{"formula": "Sr5Ca4MgTe10", "sg": "P2/m", "xc": "r2SCAN", "energy of formation [eV per atom]": -1.87}